DFT results

crystal	symmetry	functional	mean bond length between the Ta site and its 14 nearest neighbours [Å]
monoclinic TaRh$_{2}$Al$_{5}$	No. 8	DFT-r2SCAN	2.906